formula	space group	system	method	result
Al$_5$Cu$_7$Ti	#5	neutral missing aluminum atom (next to 5 Al, 8 Cu and 1 Ti), supercell size: 26 atoms	r2SCAN meta-GGA	density of states within about 0.4 eV of the Fermi level 0.417 states/eV per atom
RuMoNb$_6$	#200	tantalum dopant on a niobium site, 1/24 substitution	AM05	density of states within about 0.4 eV of the Fermi level 0.997 states/eV per atom
Nb4O5	P42/nmc	Ru substituting for Nb, 1 in 16	DFT-LDA	density of states within about 0.4 eV of the Fermi level 0.320 states/eV per atom
Al$_6$Zn$_2$Ag$_3$	#166	magnesium dopant on a zinc site, 1/8 substitution	r2SCAN meta-GGA	density of states within about 0.4 eV of the Fermi level 0.312 states/eV per atom
delta-Ni$_2$Al$_3$	-	magnesium dopant on a nickel site, 1/12 substitution	DFT-LDA	density of states within about 0.4 eV of the Fermi level 0.267 states/eV per atom
NiLi$_2$Co$_6$Zr$_6$	#71	-	DFT-LDA	density of states within about 0.4 eV of the Fermi level 0.899 states/eV per atom
Ni$_2$Ti$_2$HfSi$_3$	#6	-	r2SCAN meta-GGA	density of states within about 0.4 eV of the Fermi level 0.778 states/eV per atom
Ba2ZnGa3Al4	P-4m2	neutral Al vacancy (site 2 of 3), 30-atom cell	r²SCAN+SOC	density of states within about 0.4 eV of the Fermi level 0.299 states/eV per atom
AlPd	#198	platinum dopant on a palladium site, 1/16 substitution	DFT-LDA	density of states within about 0.4 eV of the Fermi level 0.272 states/eV per atom
SnPt$_3$Ca$_2$	#166	-	HSE06 hybrid DFT	density of states within about 0.4 eV of the Fermi level 0.325 states/eV per atom
Au3In3Sn	R-3	Bi substituting for Sn, 1 in 4	r2SCAN meta-GGA	density of states within about 0.4 eV of the Fermi level 0.378 states/eV per atom
VS$_2$	#64	-	rev-vdW-DF2+SOC	density of states within about 0.4 eV of the Fermi level 0.579 states/eV per atom; largest spin moment on one atom 0.650 μB; largest orbital moment on one atom, in size 0.001 μB
Ir2NiGa	Fm-3m	-	r²SCAN+rVV10	density of states within about 0.4 eV of the Fermi level 0.644 states/eV per atom; spin polarisation near the Fermi level -53.53 %; largest spin moment on one atom 1.067 μB
VRh3	Pm-3m	Fe substituting for V, 25% Fe	r²SCAN+rVV10	density of states within about 0.4 eV of the Fermi level 0.732 states/eV per atom; spin polarisation near the Fermi level 6.53 %; net spin moment of the cell 4.04 μB; largest spin moment on one atom 3.413 μB
TiNb$_2$Ta$_4$C$_7$	#8	neutral missing niobium atom (site 1 of 2), supercell size: 42 atoms	r²SCAN-L	density of states within about 0.4 eV of the Fermi level 0.290 states/eV per atom
ZnNiIrBa	#160	-	HISS	density of states within about 0.4 eV of the Fermi level 0.364 states/eV per atom